Computed values

formula, space group, case, functional, result, expt.
CaPb2F6, #164, -, HSE06, calculated min. direct gap 6.16 eV; volumetric mass density 6.43 g cm⁻³; energy above the lowest-energy combination of other phases 18 meV atom⁻¹, -
Ce4NiSb4, #71, -, r2SCAN, total magnetic moment per atom 0.4 Bohr magnetons per atom, -
Fe2VO5, #15, transition: Néel, r2SCAN+U fit to orders, θCW (fit to energies of magnetic configurations) -177 K; magnon bandwidth W from a fit to the energies of magnetic configurations 61 meV; spin-wave speed c from a spin model fitted to the energies of magnetic orderings 14.8 km s⁻¹, -
Fe2NiPt, #119, -, r2SCAN with spin-orbit coupling in second variation, magnetic anisotropy energy density K calculated with the r²SCAN functional 1.04 MJ/m³; E_MAE/magnetic atom (r2SCAN) 0.110 meV; orbital magnetic moment of the most magnetic atom (r2SCAN) 0.055 μ_B, -
RhSCl, P21/m, -, r2SCAN+rVV10, volumetric mass density 4.88 g cm⁻³; energy above the lowest-energy combination of other phases 11 meV atom⁻¹; cohesive energy (E_coh) 4.18 eV/atom, -
Ce2Ir3Si5, #72, -, r2SCAN, largest local moment 0.65 μ_B; magnetization 0.00 T; absolute value of the spin polarization at EF 0.0 %; energy of the lowest non-ferromagnetic order relative to the ferromagnetic state -14 meV per magnetic atom, -
Ba2P2O7, C2/m, -, PBE, volumetric mass density 3.96 g cm⁻³; energy above the lowest-energy combination of other phases 111 meV atom⁻¹; cohesive energy (E_coh) 5.63 eV/atom, Ba2P2O7 (phase not stated): density = 3.9 g/cm³ (293 K)
NaInPb2, #123, -, r2SCAN, atomic volume 28 Å³ per atom, -
Mn2Pt5Zn, P4/mmm, -, r2SCAN, largest local moment 3.97 μ_B; magnetization 0.00 T; absolute value of the spin polarization at EF 0.0 %; energy of the lowest non-ferromagnetic order relative to the ferromagnetic state -220 meV per magnetic atom, -
Sm2Ni2Zn, #71, -, PBE, compression modulus 81 GPa, -
TlFeO3, Pnma, -, r2SCANh, electronic band gap (r2SCANh hybrid meta-GGA) 1.24 eV; difference between the direct and fundamental band gaps (r2SCANh) 0.40 eV, -
ScAsO3, #148, -, r2SCAN+rVV10, volumetric mass density 3.87 g cm⁻³; cohesive energy (E_coh) 5.72 eV/atom, -